formula; symmetry; theory; remark; energy of mixing from CaAu2GeS2Se2 and CaAg2GeS2Se2 in the C2 structure [meV/atom]
AuAgCaGeS2Se2; #5; PBEsol+D3(BJ); doubtful: it includes the strain energy of another functional's geometry; 7.486